Simulation summary

Q: What does r2SCAN+SOC give for HfTi4C2N3 (I4mm)?
A: The density of states within about 0.4 eV of the Fermi level is 0.311 states/eV per atom.

Q: What does mTASK give for neutral Va(Mg) (next to 2 Cu and 10 Mg) in Mg14NbCu (P-6m2) (48-atom cell)?
A: The density of states within about 0.4 eV of the Fermi level is 0.348 states/eV per atom.

Task: estimate the DFT-r2SCAN result for Sr2Ca2Sn3PbTe8 (C2/m).
Answer: energy of mixing from SrCaSn2Te4 and SrCaPb2Te4 in the P2/m structure -0.987 meV/atom

Task: estimate the DFT-r2SCAN result for Heusler MnRu2Ga (Fm-3m) (remark: not the ground state).
Answer: calculated band gap 0.00 eV

Task: estimate the DD-r2SCANH result for La3InO6 (Cmc21).
Answer: calculated widest gap near the Fermi level 5.273 eV and calculated gap between filled and empty levels 5.273 eV

Q: What does DFT-PBEsol give for Cu(Ga) in MnGaGe (P4/nmm) (1 in 8)?
A: The lattice constant a is 3.840 Å, the lattice constant c is 5.819 Å, the mean distance from the doped site to its 9 nearest neighbours is 2.590 Å and the change in volume per atom is -0.839 %.

Q: What does DFT (LDA) give for neutral Va(Hf) in VHfNbC3 (P3m1) (24-atom cell)?
A: The density of states within about 0.4 eV of the Fermi level is 0.370 states/eV per atom.

Q: What does DFT-PBEsol give for Eu (P63/mmc)?
A: The lattice constant a is 3.797 Å, the lattice constant c is 6.099 Å, the density is 6.629 g/cm³, the mean distance to the nearest neighbour is 3.755 Å and the shortest distance between two atoms is 3.755 Å.
When Eu (Im-3m) is measured, the density is 5.26 g/cm³ (298 K).

Task: estimate the DFT-PBEsol result for the (0001) surface of Fe6ZrGe4 (R-3m) (13.1 Å film) (remark: not the ground state).
Answer: surface energy 1.74 J/m2

Task: estimate the DFT-PBEsol result for the (11-20) surface of MgSc2Au4In (R-3m) (7.0 Å film).
Answer: surface energy 1.15 J/m2

Task: estimate the mBEEF result for neutral Ag(Ba) in BaAgO2 (P4/mmm) (32-atom cell, from the pure elements) (remark: doubtful: it includes the strain energy of another functional's geometry).
Answer: defect formation energy 6.87 eV

Q: What does DFT-HSE06 give for the (10-10) surface of La2Cu3Ga6 (P-62m) (19.7 Å film)?
A: The density of states within about 0.2 eV of the Fermi level is 0.483 states/eV per atom.